chalcopyrite AgInSe2 (I-42d, No. 122) | r2SCAN | lowest antisite pair formation energy: 1.04 eV
stannite Cu2MgSnS4 | r2SCAN | lowest antisite pair formation energy: 0.25 eV
ScIrAl5 (P4/mmm, No. 123) | r2SCAN | lowest antisite pair formation energy: 1.76 eV
ordered GaAs0.875P0.125 (F-43m, No. 216) | HSE06 | lowest antisite pair formation energy: 2.67 eV
full-Heusler Co2FeAl | r2SCAN | lowest antisite pair formation energy: 0.34 eV
Fe8Co2Ga (C2/m), elements: metals | r2SCAN | lowest antisite pair formation energy: -0.04 eV
CsLaMgTe3 (Cmcm, No. 63) | r2SCAN+rVV10 (remark: another defect is cheaper) | lowest antisite pair formation energy: 1.84 eV
zinc-blende InAs (F-43m) | r2SCAN+rVV10 | lowest antisite pair formation energy: 2.57 eV
CaSb2 (P2_1/m, No. 11) | r2SCAN+rVV10 | lowest antisite pair formation energy: 1.67 eV
Y6MoO12 (R-3, No. 148) | r2SCAN | lowest antisite pair formation energy: 1.56 eV
Zn2GeS4 (I-4, No. 82), elements: metals | r2SCAN | lowest antisite pair formation energy: 1.38 eV
LaCoNi4 (Cmmm, No. 65) | r2SCAN | lowest antisite pair formation energy: 0.12 eV
Sr2CaP2 (Pnma), elements: metals | r2SCAN | lowest antisite pair formation energy: -0.02 eV
tetragonal Fe2B, elements: metals | r2SCAN | lowest antisite pair formation energy: 3.05 eV
fersmite (CaNb2O6) | r2SCAN | lowest antisite pair formation energy: 2.40 eV
ordered Mg0.2Hg0.8Te (I-4m2, No. 119) | r2SCAN | lowest antisite pair formation energy: 0.03 eV
MgSb2O6 (Pbcn), elements: metals | r2SCAN | lowest antisite pair formation energy: 0.69 eV